First-principles data

RbPtP (P213) / r2SCAN / formation energy: -0.68 eV/atom
Pb2Ru(CN)6 (No. 147) / r²SCAN+rVV10 / formation energy: 0.14 eV/atom